First-principles data

Task: estimate the r2SCAN+rVV10 result for amorphous lanthanum silicon strontium oxynitride (La0.66Si0.25Sr0.09O1.13N0.3) (remark: a learned potential made the glass).
Answer: density 5.432 g/cm³, Young's modulus (Y) 78.390 GPa, mean coordination of the cations 5.820, average bond distance 2.362 Å and formation energy relative to the pure elements -3.067 eV/atom

Task: estimate the r²SCAN result for amorphous Ni–Hf–Zr (55 at.% Ni, 25 at.% Hf and 20 at.% Zr) (remark: a learned potential made the glass; not converged).
Answer: Seebeck coefficient at 300 K 2.4 μV/K

Task: estimate the r2SCAN+rVV10 result for amorphous Al0.74P0.16Si0.1Ox (remark: a learned potential made the glass).
Answer: density 2.917 g/cm³, Young's modulus (Y) 120.516 GPa, mean coordination of the cations 4.379, average bond distance 1.748 Å and formation energy relative to the pure elements -3.039 eV/atom

Q: What does HSE give for a Ti substitutional on Mg in amorphous aluminum-magnesium-oxygen (28.6 at.% Al, 14.3 at.% Mg and 57.1 at.% O) (average over sites) (remark: this method failed its lab check; a learned potential made the glass)?
A: The effective U for charge state +1 is 1.73 eV.

Task: estimate the r2SCAN+rVV10 result for amorphous Ga43Sn40Zn17 oxide (remark: a learned potential made the glass; this method failed its lab check; its conductivities tend to be low).
Answer: Allen–Feldman (AF) thermal conductivity at T = 300 K 0.822 W m-1 K-1 and thermal diffusivity at 300 K 0.321 mm²/s

Q: What does r2SCAN+rVV10 give for amorphous Hf69Sr20Zr11 oxynitride with 17% N (remark: a learned potential made the glass)?
A: The density is 8.073 g/cm³, the Young's modulus (Y) is 121.333 GPa, the mean coordination of the cations is 6.163, the average bond distance is 2.221 Å and the formation energy relative to the pure elements is -3.298 eV/atom.

Task: estimate the r2SCAN+rVV10 result for amorphous Al0.38Nb0.3Mg0.18Hf0.14Ox (remark: a learned potential made the glass).
Answer: site-averaged Al Born charge 3.01 e, site-averaged Hf Born charge 4.75 e, site-averaged Mg Born charge 2.22 e, site-averaged Nb Born charge 5.31 e and site-averaged O Born charge -2.14 e

Q: What does r²SCAN give for a Ce substitutional on Si in amorphous silicon-oxygen (33.3 at.% Si and 66.7 at.% O) (averaged over sites, Fermi level at the valence band maximum, referenced to fcc Ce and bulk elemental Si) (remark: the same calculation in HSE06 failed its lab check; a learned potential made the glass)?
A: The defect formation energy (q = +1) is -0.39 eV, the defect formation energy (q = 0) is -0.32 eV and the defect formation energy (q = -1) is 3.76 eV.

Task: estimate the r2SCAN+rVV10 result for amorphous Si58Zn33Sr9 oxide (remark: a learned potential made the glass; this method failed its lab check; its conductivities tend to be low).
Answer: thermal conductivity at 100 K from Allen-Feldman theory 0.367 W m-1 K-1, thermal conductivity at 150 K from Allen-Feldman theory 0.475 W m-1 K-1, thermal conductivity at 200 K from Allen-Feldman theory 0.547 W m-1 K-1, thermal conductivity at 250 K from Allen-Feldman theory 0.599 W m-1 K-1, thermal conductivity at 400 K from Allen-Feldman theory 0.694 W m-1 K-1 and thermal conductivity at 500 K from Allen-Feldman theory 0.729 W m-1 K-1

Task: estimate the r2SCAN+rVV10 result for amorphous P10Se60Te30 (remark: a learned potential made the glass).
Answer: site-averaged P Born charge 1.83 e, site-averaged Se Born charge -0.76 e and site-averaged Te Born charge 0.90 e

Task: estimate the HSE result for a Mn substitutional on Al in amorphous aluminum-oxygen (40 at.% Al and 60 at.% O) (average over sites) (remark: this method failed its lab check; a learned potential made the glass).
Answer: donor level (+/0) above Ev 1.20 eV, donor level (+/0) below Ec 4.26 eV, acceptor level (0/-) above Ev 3.06 eV and acceptor level (0/-) below Ec 2.40 eV

Task: estimate the r2SCAN+rVV10 result for amorphous Ge–Sb–Se (15 at.% Ge, 54 at.% Sb and 31 at.% Se) (remark: a learned potential made the glass; this method failed its lab check; its conductivities tend to be low).
Answer: thermal conductivity at 100 K from Allen-Feldman theory 0.150 W m-1 K-1, thermal conductivity at 150 K from Allen-Feldman theory 0.157 W m-1 K-1, thermal conductivity at 200 K from Allen-Feldman theory 0.159 W m-1 K-1, thermal conductivity at 250 K from Allen-Feldman theory 0.161 W m-1 K-1, thermal conductivity at 400 K from Allen-Feldman theory 0.162 W m-1 K-1 and thermal conductivity at 500 K from Allen-Feldman theory 0.162 W m-1 K-1